Calculated properties

Pd$_{10}$Au$_{2}$In$_{3}$Bi intermetallic (space group Pmmm); PBEsol (remark: doubtful); D(E) averaged from about 0.4 eV below to about 0.4 eV above E$_{F}$: 0.338 states/eV per atom
zirconium titanium tantalum germanide (ZrTi$_{2}$TaGe$_{2}$) (space group P4mm); r2SCAN; D(E) averaged from about 0.4 eV below to about 0.4 eV above E$_{F}$: 0.664 states/eV per atom; Hill-averaged shear modulus G$_{H}$: 76.20 GPa; aggregate Young's modulus Y (VRH): 196.3 GPa; C$_{11}$: 210.3 GPa; C$_{12}$: 140.4 GPa; C$_{13}$: 96.25 GPa